DFT results

formula; case; method; remark; Mo 3d5/2 core-level binding energy (CLBE, Fermi-level reference, aligned to one measured peak) [eV]; XPS chemical shift of Mo 3d5/2 from the substrate component [eV]
Mo(110), with half a layer of O in threefold hollows (2×1); "surface Mo atom (bonded to 2 O and 10 Mo, and to Cl of the adsorbate; 1.2 Å below the adsorbate-free surface's top heavy atom; one of 2 alike) beside reacted HfCl4 (split into Cl3Hf (on Mo and O) and Cl (on Mo)), coverage 0.89 per nm²"; PBEsol ΔSCF on r2SCAN+rVV10 geometries; "its lab check passed, but had no case like this; other products may be lower"; 228.26; 0.36